DFT results

| Crystal | Space group | System | Functional | Result |
|---|---|---|---|---|
| IrCu4Al5 | P4/mmm | - | vdW-DF3-opt1 | electronic density of states near the Fermi level (within about 0.2 eV) 0.296 states/eV per atom |
| Mo3Au2 | I4/mmm | cell parameters taken from Nb3Au2 | MS-B86bl | electronic density of states near the Fermi level (within about 0.2 eV) 0.687 states/eV per atom |
| SrMg5 | P6/mmm | - | HSE12s | electronic density of states near the Fermi level (within about 0.2 eV) 0.545 states/eV per atom |
| molybdenum triselenide (MoSe3) | Imma | - | TPSS | electronic density of states near the Fermi level (within about 0.2 eV) 0.700 states/eV per atom |
| TiIrCoRu | F-43m | - | r2SCAN | electronic density of states near the Fermi level (within about 0.2 eV) 0.944 states/eV per atom; avg. Fermi velocity v_F 2.911 10⁵ m/s; spin polarisation near the Fermi level -26.22 %; maximum local spin moment 1.903 μB |
| PtCoO2 delafossite | - | under +1.12% shear between [1-100] and [0001] | PBEsol | electronic density of states near the Fermi level (within about 0.2 eV) 0.176 states/eV per atom; avg. Fermi velocity v_F 6.267 10⁵ m/s; strain energy per atom 0.334 meV per atom; shearing stress 0.947 GPa |
| CuMo7 | P4/mmm | - | LDA | electronic density of states near the Fermi level (within about 0.2 eV) 0.884 states/eV per atom |
| ReB3 | R-3m | +3% biaxial strain in the (0001) plane, other dimensions held | LDA | electronic density of states near the Fermi level (within about 0.2 eV) 0.372 states/eV per atom |
| Hf6RhGa2 | P-62m | cell parameters taken from Hf6RhSn2 | mTASK | electronic density of states near the Fermi level (within about 0.2 eV) 0.831 states/eV per atom |
| Fe5PtCoNi3 | P4mm | biaxial ε_∥ = -1.6%, (001) plane | r2SCAN | electronic density of states near the Fermi level (within about 0.2 eV) 0.676 states/eV per atom; spin polarisation near the Fermi level -61.05 %; maximum local spin moment 3.101 μB |
| HfCuIr2Co2Al2 | P-4m2 | - | vdW-DF3-opt2 | electronic density of states near the Fermi level (within about 0.2 eV) 0.366 states/eV per atom |
| MgZnSn | P6_3/mmc | cell parameters taken from MgZnGe | r2SCAN | electronic density of states near the Fermi level (within about 0.2 eV) 0.184 states/eV per atom |